{"compound": "Sc₂InN", "space_group": "P6₃/mmc", "system": "F interstitial (Fᵢ)", "method": "PBEsol", "F–host binding energy for a single guest atom [eV]": 3.48, "relaxation volume Ω_rel of an interstitial fluorine atom [Å³]": 10.4, "Δμ_tot of the cell upon incorporation of a single F atom [μ_B]": 0.00}
{"compound": "Ti₂TaC₂", "space_group": "C2/c", "system": "F interstitial (Fᵢ)", "method": "r²SCAN", "F–host binding energy for a single guest atom [eV]": 3.66, "relaxation volume Ω_rel of an interstitial fluorine atom [Å³]": 3.4, "Δμ_tot of the cell upon incorporation of a single F atom [μ_B]": 0.00}
{"compound": "Hf₅Zr₂N₂", "space_group": "C2/m", "system": "F interstitial (Fᵢ)", "method": "r²SCAN", "F–host binding energy for a single guest atom [eV]": 3.78, "relaxation volume Ω_rel of an interstitial fluorine atom [Å³]": 3.7, "Δμ_tot of the cell upon incorporation of a single F atom [μ_B]": 0.00}
{"compound": "BaGdO2", "space_group": "R-3m", "system": "interstitial F", "method": "r²SCAN", "F–host binding energy for a single guest atom [eV]": 4.77, "relaxation volume Ω_rel of an interstitial fluorine atom [Å³]": 14.2, "Δμ_tot of the cell upon incorporation of a single F atom [μ_B]": 0.15}
{"compound": "V₃B₂", "space_group": "P4/mbm", "system": "F interstitial (Fᵢ)", "method": "r²SCAN", "F–host binding energy for a single guest atom [eV]": -0.37, "relaxation volume Ω_rel of an interstitial fluorine atom [Å³]": 9.1, "Δμ_tot of the cell upon incorporation of a single F atom [μ_B]": 0.00}
{"compound": "EuNiIn₅", "space_group": "P4/mmm", "system": "F interstitial (Fᵢ)", "method": "r²SCAN", "F–host binding energy for a single guest atom [eV]": 3.07, "relaxation volume Ω_rel of an interstitial fluorine atom [Å³]": 4.9, "Δμ_tot of the cell upon incorporation of a single F atom [μ_B]": 0.00}
{"compound": "Ti3Cu2", "space_group": "I4/mmm", "system": "interstitial F", "method": "revTPSS", "F–host binding energy for a single guest atom [eV]": 3.44, "relaxation volume Ω_rel of an interstitial fluorine atom [Å³]": 6.7, "Δμ_tot of the cell upon incorporation of a single F atom [μ_B]": 0.00}
{"compound": "HfZr₂C₂", "space_group": "C2/c", "system": "F interstitial (Fᵢ)", "method": "r²SCAN", "F–host binding energy for a single guest atom [eV]": 4.64, "relaxation volume Ω_rel of an interstitial fluorine atom [Å³]": 1.3, "Δμ_tot of the cell upon incorporation of a single F atom [μ_B]": 0.00}
{"compound": "ordered TiGe₀.₇₅Si₀.₂₅", "space_group": "P2₁/m", "system": "F interstitial (Fᵢ)", "method": "r²SCAN", "F–host binding energy for a single guest atom [eV]": 1.03, "relaxation volume Ω_rel of an interstitial fluorine atom [Å³]": 10.7, "Δμ_tot of the cell upon incorporation of a single F atom [μ_B]": 0.00}
{"compound": "Hf₂AuN", "space_group": "P6₃/mmc", "system": "F interstitial (Fᵢ)", "method": "r²SCAN", "F–host binding energy for a single guest atom [eV]": 2.41, "relaxation volume Ω_rel of an interstitial fluorine atom [Å³]": 13.1, "Δμ_tot of the cell upon incorporation of a single F atom [μ_B]": 0.00}
{"compound": "Sc₅Zr₃N₈", "space_group": "R3̄m", "system": "F interstitial (Fᵢ)", "method": "r²SCAN", "F–host binding energy for a single guest atom [eV]": 0.92, "relaxation volume Ω_rel of an interstitial fluorine atom [Å³]": 12.1, "Δμ_tot of the cell upon incorporation of a single F atom [μ_B]": 0.00}
{"compound": "Nb3AlC", "space_group": "Cmcm", "system": "interstitial F", "method": "r²SCAN", "F–host binding energy for a single guest atom [eV]": 1.66, "relaxation volume Ω_rel of an interstitial fluorine atom [Å³]": 7.4, "Δμ_tot of the cell upon incorporation of a single F atom [μ_B]": 0.00}